Simulation summary

r²SCAN+rVV10 gives the band of the Si-O stretch of O bonded to Hf and Si (mixed with the bend of OH bonded to Hf and Si; one mode per cell) at the reacting site after the step O-HfCl3* + Me2NNH2 → O-HfCl2(NHNMe2)* + HCl (earlier: HfCl4 binds at O-H and loses Cl as HCl) on α-cristobalite SiO2(101) with 4.9 single silanols per nm² (1.6 nm² cell) (remark: such values missed their lab check in r2SCAN+rVV10; the product may have lower forms) a harmonic frequency of 1060 cm⁻¹ and an ω_harm (D in place of H) of 1051 cm⁻¹.